Computed values

- tetragonal BeMnS2 in I-42d, No. 122, at 4.5 GPa: hybrid DFT (HSE06) CBM effective mass 0.82 m_e
- rhombohedral LuTlSe2 in R-3m, No. 166: PET-OMat-S (machine-learned potential) Hill shear modulus 23.66 GPa, Hill-averaged Young's modulus 59.56 GPa, C11 74.46 GPa, C12 21.63 GPa, C13 26.20 GPa, C33 72.89 GPa
- orthorhombic NbWMo in Cmme, No. 67, at 16 GPa: SCAN (remark: doubtful: it includes the strain energy of another functional's geometry) ΔH relative to C2/m 10.79 meV atom⁻¹
- hexagonal PuRhIn in P-62m, No. 189: DFT (PBEsol) (remark: not the ground state) DOS within ~0.2 eV of EF 2.681 states/eV per atom, DOS spin polarization near EF 76.34 %, largest atomic spin magnetic moment 4.843 μ_B
- Nb3CoNi2Si3 in P3m1: WC (remark: doubtful: the average over energy may be far from the value at the Fermi level itself, and can even change the other way) DOS within ~0.2 eV of EF 0.507 states/eV per atom
- orthorhombic Ga4SbAs3 in Cmc2_1, No. 36: hybrid DFT (HSE06) V/N 24 Å3/atom
- rhombohedral KBiZr2O6 in R3, No. 146: PET-MAD-S 1.6 (machine-learned potential) incompressibility 103 GPa
- C9H7N3OTe in P-1: PBEsol+D3 hole effective mass (harmonic mean over directions) 2.368 m_e
- Co2IrNi3Ga2 in P-4m2, -0.75% biaxial strain in the (001) plane: DFT (PBEsol) V/N 12 Å3/atom
- trigonal Li2Ti7Nb6O30 in P3, No. 143, -3% strain applied along the [1-100] axis: hybrid DFT (HSE06) (remark: doubtful) hole effective mass (harmonic mean over directions) 2.930 m_e
- tetragonal AuIn3Bi3 in I4mm, No. 107: DFT (r2SCAN) V/N 27 Å3/atom
- tetragonal LiNi2Al in P4/mmm, No. 123: DFT (r2SCAN) DOS within ~0.2 eV of EF 0.401 states/eV per atom, mean Fermi speed 4.794 10⁵ m/s
- TaCoIr in Pmmm: MACE-MPA-0 (machine-learned potential) formation energy per atom -0.4 eV per atom
- Sc2S2Te in I4/mmm: SevenNet-l3i5 (machine-learned potential) formation energy per atom -1.4 eV per atom
- tetragonal ZrNbSi2Bi2 in P4mm, No. 99, +1.2% strain applied along the [001] axis: SCAN (remark: doubtful) DOS within ~0.2 eV of EF 0.299 states/eV per atom
- tetragonal InAlTe2 in I4/mcm, No. 140, initially I4/mcm: DFT (r2SCAN) median of the optical transition energies 3.627 eV
- Fe2PtCoNi4 in P4/mmm: DFT (LDA) DOS within ~0.2 eV of EF 0.876 states/eV per atom, DOS spin polarization near EF -54.18 %, Hill shear modulus 116.0 GPa, Hill-averaged Young's modulus 301.6 GPa, C11 342.1 GPa, C12 208.2 GPa
- tetragonal FeAlSn in I4mm, No. 107, (001)-plane biaxial strain: +1.5%: PBEsol+DMFT maximum long-time d-shell magnetic moment in the paramagnetic phase 0.911 μ_B, maximum instantaneous local moment of a d shell 1.846 μ_B, ratio of the quasiparticle effective mass to the band mass 2.968
- cinnabar-type HgSe in P3221, at 0.5 GPa: r2SCAN+D3(BJ) wavenumber of the lowest-lying optical phonon at the Brillouin zone centre (negative if imaginary) 30.06 cm⁻¹
- Al5N3PAs in R3m, on the lattice of Ga5N3PAs: rMS-RPBEl theoretical VBM–CBM gap 0.0 eV
- trigonal CdZnSe2 in P3m1, No. 156: SevenNet-0 (machine-learned potential) V/N 27 Å3/atom
- triclinic InB3SbAs3 in P1, No. 1: hybrid DFT (HSE06) theoretical VBM–CBM gap 0.4 eV
- tetragonal FePt4Zn in P4/mmm, No. 123, (001)-plane biaxial strain: -4.5%: DFT (PBEsol) V/N 14 Å3/atom
- rhombohedral LaCr4Se8 in R-3m, No. 166, NSP calculation: WC (remark: doubtful: it includes the strain energy of another functional's geometry) energy difference ΔE relative to the ferromagnetically initialised solution 815.1 meV per Cr atom